[BLYP] tetragonal Au4RhY5 (space group No. 123), neutral Y on the Au site (8-fold site), 40-site supercell, all Δμ = 0 relative to the elemental phases (remark: doubtful: it includes the strain energy of another functional's geometry): formation energy = 3.54 eV
[rev-vdW-DF2] hexagonal IrBa3C3N3 (space group No. 176): calculated widest gap near the Fermi level = 0.411 eV, calculated gap between filled and empty levels = 0.411 eV
[r2SCAN] cubic InAuPtY (space group No. 216), neutral Pt on the Y site, 32 atoms per supercell: density of states within about 0.4 eV of the Fermi level = 0.419 states/eV per atom
[r2SCAN] monoclinic Ta2AlLuO8 (space group No. 3): bulk modulus = 204 GPa
[HSE06] hexagonal NiTaSi (space group No. 189): density of states within about 0.4 eV of the Fermi level = 0.430 states/eV per atom
[HSE06] SiO2 (space group I-42d), Au substituting for Si, 1 in 16 (remark: doubtful: it includes the strain energy of another functional's geometry): substitution energy = 13.26 eV
[LMBJ] beta-NaFeO2-type MgSiN2, Lu on the Mg site, substituted fraction x = 1/8: net spin moment of the cell = 1 μB, largest spin moment on one atom = 0.307 μB
[HSE12s] Sr3Mg2Au3Sn (space group Amm2), (010) surface, 13.5 Å film: calculated band gap = 0.00 eV
[LDA] orthorhombic Pb7Se4Te3 (space group No. 71), neutral Pb on the Se site (site 2 of 2), 28-site supercell, all Δμ = 0 relative to the elemental phases (remark: doubtful: it includes the strain energy of another functional's geometry): formation energy = 2.35 eV
[r2SCAN] orthorhombic TlK2Br3 (space group No. 71): mean electron effective mass = 0.53 electron masses
[HSE12] orthorhombic Pd3Te2 (space group No. 72): density of states within about 0.2 eV of the Fermi level = 0.434 states/eV per atom
[PET-MAD-S 1.6 (machine-learned potential)] hexagonal AlAgY (space group No. 187), neutral Y vacancy (site 1 of 2), 36-site supercell, all Δμ = 0 relative to the elemental phases (remark: doubtful: a label or description may not fit the structure that was computed): formation energy = 3.12 eV
[PBEsol] hexagonal CaSb (space group No. 194), neutral Sb vacancy, supercell of 32 atoms, under antimony-rich conditions (remark: doubtful): formation energy = 0.79 eV
[r2SCAN] orthorhombic UBC (space group No. 63), (100) surface, 5.4 Å slab: surface energy = 2.88 J/m²
[SOGGA] monoclinic GeO2 (space group No. 12), (001) surface, 19.6 Å slab: ionization potential = 8.15 eV
[r2SCAN] Ti2Sn (space group P63/mmc), W substituting for Ti (11-fold site), 1 in 24: density of states within about 0.4 eV of the Fermi level = 0.873 states/eV per atom
[DSH] Cs2TeCl4Br2 (space group I4/mmm): calculated band gap = 4.48 eV
[r2SCAN0] tetragonal CrLi2NaO4 (space group No. 121), neutral Cr vacancy, 32 atoms per supercell (remark: doubtful: the run may have ended in a false, metastable or unconverged electronic or spin state): calculated widest gap near the Fermi level = 2.001 eV, calculated gap between filled and empty levels = 2.001 eV, net spin moment of the cell = 6 μB
[HISS] orthorhombic Ag6Au2Sb (space group No. 71), (010) surface, 13.0 Å slab: calculated band gap = 0.00 eV
[rMS-RPBEl] rhombohedral GaZnPdSr (space group No. 160), Hf on the Sr site, substituted fraction x = 1/8 (remark: doubtful: it includes the strain energy of another functional's geometry): substitution energy = 1.72 eV
[HISS] monoclinic Au10VNb (space group No. 12) (remark: not the ground state): net magnetic moment = 0.05 μB per atom
[SevenNet-l3i5 (machine-learned potential)] TiNbAu8 (space group P4/m): transverse speed of sound in a polycrystal = 1.038 km/s, elastic Debye temperature = 135.0 K
[TM] tetragonal SnNb14Ta (space group No. 123): density of states within about 0.4 eV of the Fermi level = 1.162 states/eV per atom
[PBEsol] tetragonal InPtY2 (space group No. 123) (remark: without LO-TO splitting): highest zone-center phonon frequency = 173 cm⁻¹
[r2SCAN] CsClF2 (space group R-3m), I substituting for Cl, 1 in 8: lattice constant a = 4.976 Å, lattice constant c = 16.80 Å, mean distance from the doped site to its 2 nearest neighbours = 2.098 Å, change in volume per atom = 1.023 %
[r2SCAN] tetragonal Ni3CoCa2P4 (space group No. 115), neutral Ca vacancy, 40-site supercell, all Δμ = 0 relative to the elemental phases: formation energy = 3.57 eV
[HSE06] tetragonal Zn2Ni4La (space group No. 139), neutral La vacancy, 28 atoms per supercell: density of states within about 0.4 eV of the Fermi level = 0.440 states/eV per atom
[HSE06+D3] α-ZrI2, two-dimensional (2D) nanosheet, layer count 2: calculated smallest direct gap = 0.856 eV [measured: bulk ZrI2 (α (β-MoTe2 type), P21/m): band gap = 0.1 eV (approximate, electrical)]
[r2SCAN+D3(BJ)] trigonal WTaS2Se2 (space group No. 156), Sb on the W site, substituted fraction x = 1/4: lattice constant a = 3.396 Å, lattice constant c = 12.52 Å, mean distance from the doped site to its 6 nearest neighbours = 2.635 Å, change in volume per atom = 4.203 %
[rVV10] tetragonal Ni5AsTe2 (space group No. 139): formation energy = -0.12 eV per atom
[r2SCAN] HfTaRu2 (space group Fm-3m): lattice constant a = 6.378 Å, density = 14.37 g/cm³, mean distance to the nearest neighbour = 2.762 Å, mean distance from Ru to its 8 nearest neighbours = 2.762 Å
[PBEsol] cubic NaFr2AsBr6 (space group No. 225), (110) surface, 7.8 Å slab: electron affinity = 3.25 eV